Computed values

Task: estimate the B2GP-PLYP-D3(BJ)//ωB97X-D3(BJ) result for the IrHCl + Cl channel of gas-phase IrHCl2 dissociation (remark: not checked against measurements).
Answer: bond dissociation energy at 0 K 3.77 eV

Q: What does ωB97M-V//ωB97X-D3(BJ) give for the gas-phase dissociation SbCl2(SMe) → SbCl(SMe) + Cl (remark: not checked against measurements)?
A: The bond dissociation energy at 0 K is 3.38 eV.

Task: estimate the r2SCAN-D4//ωB97X-D3(BJ) result for the gas-phase dissociation GaMe3(C2H4) → GaMe2(C2H4) + CH3 (remark: not checked against measurements).
Answer: bond dissociation energy at 0 K 2.37 eV

Q: What does B2GP-PLYP-D3(BJ)//ωB97X-D3(BJ) give for the SnI3 + Br channel of gas-phase SnBrI3 dissociation (remark: not checked against measurements)?
A: The bond dissociation energy at 0 K is 2.84 eV.

Task: estimate the B2GP-PLYP-D3(BJ)//ωB97X-D3(BJ) result for Ir(SiH3) → Ir + SiH3 (gas phase) (remark: not checked against measurements).
Answer: bond dissociation energy at 0 K 3.13 eV

Task: estimate the CCSD(T)//ωB97X-D3(BJ) result for the gas-phase dissociation GeCl2(OMe) → GeCl2 + OCH3 (remark: not checked against measurements).
Answer: bond dissociation energy at 0 K 1.75 eV

Task: estimate the r2SCAN-D4//ωB97X-D3(BJ) result for the gas-phase dissociation ReH → Re + H (remark: not checked against measurements).
Answer: bond dissociation energy at 0 K 2.33 eV

Q: What does CCSD(T)//ωB97X-D3(BJ) give for the HfF2(NH2) + F channel of gas-phase HfF3(NH2) dissociation (remark: not checked against measurements)?
A: The bond dissociation energy at 0 K is 6.93 eV.